Calculated properties

crystal & symmetry & system & method & remark & result \\
\hline
Na$_{2}$Ga$_{2}$GeS$_{6}$ & Fdd2, No. 43 & - & r2SCAN+rVV10 & - & bulk elastic modulus 31 GPa \\
Ba$_{2}$Ca$_{2}$Sb$_{2}$S & I4/mmm, No. 139 & - & G0W0 from r2SCAN, with spin-orbit coupling where it matters, averaged at 300 K, over all directions & - & direction-averaged hole mass from G0W0 0.362 m_e \\
Mg$_{2}$CdO$_{3}$ & P$\bar{3}$m1, No. 164 & - & HSE06, with r2SCAN's spin-orbit correction & - & theoretical absorber energy bandgap (E$_{g}$) in the photodiode 3.64 eV \\
Mg2AgAlPo4 & I-42m & - & r2SCAN & - & ρ 5.98 g cm⁻³; energy relative to competing phases 17 meV/atom; E$_{coh}$ 2.80 eV atom⁻¹ \\
Sc$_{4}$SbTe$_{3}$ & Cmmm, No. 65 & - & linear response in LDA & - & Stoner factor (maximum value) 0.46 \\
SnVO$_{4}$ & Cmmm, No. 65 & start: r²SCAN & G0W0 from r2SCAN & - & r2SCAN+G0W0 band gap 1.46 eV; minimum direct quasiparticle gap within a single spin channel (G_0W_0, r²SCAN starting point) 1.57 eV; CBM exchange splitting ΔE$_{ex}$ (G₀W₀/r²SCAN) 0.64 eV; quasiparticle spin splitting of the VB edge in r²SCAN-based G_0W_0 1.58 eV \\
SrPd4Si2 & P42/mnm & - & r2SCAN & - & magnetization M 0.00 μB/atom \\
Sc$_{3}$P$_{2}$Te & P6$_{3}$/mmc, No. 194 & - & r2SCAN & - & width of the photon-energy interval showing hyperbolic behaviour 0.44 eV; C* (CIE L*C*h) 5; L* 65; a* (redness/greenness) -2; b* value -5; smallest principal value of ħω_p 0.46 eV \\
Nb4CoGe & P4/mcc & - & r2SCAN & - & volume 16.3 Å3/atom \\
NdRhCu (112) & Pnma, No. 62 & - & r2SCAN & - & work function Φ 3.33 eV \\
PbSi$_{3}$O$_{8}$ & P3$_{2}$21, No. 154 & - & MPB, on r2SCAN with the gap of HSE06 & - & short-wavelength limit of anomalous group-velocity dispersion in a waveguide 902 nm \\
Pb$_{15}$TiO$_{17}$ & Pmm2, No. 25 & - & r2SCAN & - & volume 19.6 Å3/atom \\
La$_{4}$As$_{2}$O$_{9}$ & P1, No. 1 & - & r2SCANh & without LO-TO splitting & highest phonon wavenumber at q = 0 (without LO–TO splitting) 762 1/cm \\
Rh$_{2}$TiGe & I4/mmm, No. 139 & - & r2SCAN & - & theoretical VBM–CBM gap 0.00 eV \\
Ag2CdIn & Pmm2 & - & r2SCAN & - & ΔE$_{f}$ -0.05 eV atom⁻¹ \\
Cu$_{2}$MgSiSe$_{2}$S$_{2}$ & C2, No. 5 & - & HSE06 & - & κ$_{L}$ along a at 300 K (HSE06, BTE) 4.24 W/(m K); κ$_{ph}$,b (300 K, HSE06 BTE) 4.19 W/(m K); lattice thermal cond. κ$_{latt}$ ∥ c (T = 300 K, HSE06, Boltzmann eq.) 4.41 W/(m K); phonon mean free path at which the normalized cumulative κ$_{L}$ reaches 0.5 (BTE with HSE06, T = 300 K) 124.4 nm; directionally averaged lattice thermal conductivity κ$_{L}$ of the isotopically pure crystal at 300 K from the HSE06 phonon BTE 4.24 W/(m K); four-phonon contribution to the total scattering rate of heat-carrying phonons at 300 K (HSE06) 12.7 % \\